initially bare tetragonal SrTiO3(001), TiO2-ended, after replacing 7.4 O per nm² by 2 Cl each, 1.21 nm² cell by r2SCAN+rVV10 (remark: a rebuilt layer, which a real surface needn't reach; from a provisional projection) → average ICOHP of uncleaved strontium–oxygen back bonds before the surface is modified (raised surface Sr with 5 added Cl attached) -0.57 eV, mean ICOHP after surface treatment for the intact strontium–oxygen back bonds of a lifted surface Sr attached to 5 added Cl -0.80 eV